Calculated properties

Task: estimate the RPBE//r2SCAN+rVV10 result for the removal of one surface atom as SiI(g) on Si(111), with one H on each top Si atom, after replacing 7.8 H per nm² by I (1.15 nm² cell) (remark: not checked against measurements; an upper bound).
Answer: energy of removal at the most favourable site found, using surface ligands where any are needed 4.00 eV

Task: estimate the RPBE//r2SCAN+rVV10 result for the removal of one surface atom as CuF2(g) on initially bare Cu(110), after adsorbing 11.2 F per nm² (0.72 nm² cell) (remark: not checked against measurements; a rebuilt layer, which a real surface needn't reach; an upper bound).
Answer: energy of removal at the most favourable site found, using surface ligands where any are needed 1.67 eV